DFT results

Q: What does r2SCAN+D3(BJ) give for a sheet of Ta2Mo3S10 (Cm) (2 layers)?
A: The mean distance to the nearest neighbour is 2.415 Å, the height between the outermost atoms is 9.166 Å and the mean spacing of the layers is 6.045 Å.

Q: What does HSE give for the (010) surface of Ag$_2$CdGeSeTe$_3$ (Cm, monoclinic) (slab thickness = 13.3 Å)?
A: The mean distance to the nearest neighbour is 2.582 Å, the distance between the film's outermost nuclei is 13.32 Å and the shortest distance between two atoms is 2.413 Å.

Task: estimate the r²SCAN result for the (100) surface of CGe$_2$Mn$_2$Zr$_2$ (I4/mmm, tetragonal) (slab thickness = 7.6 Å).
Answer: mean distance to the nearest neighbour 2.271 Å, distance between the film's outermost nuclei 6.418 Å and shortest distance between two atoms 1.978 Å

Q: What does r²SCAN give for the (110) surface of Ni$_3$Pt$_2$ (I4/mmm, tetragonal) (slab thickness = 7.6 Å)?
A: The mean distance to the nearest neighbour is 2.438 Å, the distance between the film's outermost nuclei is 5.767 Å and the shortest distance between two atoms is 2.337 Å.

Task: estimate the HSE result for the (010) surface of Ga$_2$O$_3$ (Pbcn, orthorhombic) (slab thickness = 7.5 Å).
Answer: mean distance to the nearest neighbour 1.893 Å, distance between the film's outermost nuclei 6.926 Å and shortest distance between two atoms 1.806 Å

Task: estimate the r²SCAN result for the (100) surface of Al$_8$W$_3$ (C2/m, monoclinic) (slab thickness = 13.4 Å).
Answer: mean distance to the nearest neighbour 2.631 Å, distance between the film's outermost nuclei 12.98 Å and shortest distance between two atoms 2.561 Å

Task: estimate the GGA-PBEsol result for the (100) surface of As$_2$CuU (P4/nmm, tetragonal) (slab thickness = 7.8 Å).
Answer: mean distance to the nearest neighbour 2.592 Å, distance between the film's outermost nuclei 6.196 Å and shortest distance between two atoms 2.350 Å

Q: What does GGA-PBEsol give for the (001) surface of Ni$_4$Rh$_5$ (I4/mmm, tetragonal) (slab thickness = 3.6 Å)?
A: The mean distance to the nearest neighbour is 2.438 Å, the distance between the film's outermost nuclei is 1.708 Å and the shortest distance between two atoms is 2.401 Å.